First-principles data

SiC (P-6m2) by LDA → stiffness matrix element C33 559.6 GPa, stiffness matrix element C44 113.0 GPa
Li12ReMoN8 (P-4m2, no. 115) by PBEsol → mass density 3.710 g/cm3, average nearest-neighbour interatomic distance 1.967 Å, lattice constant a 6.637 Å, c-axis lattice parameter 4.851 Å, mean distance d_avg of the 4 nearest atoms from the Re site 1.881 Å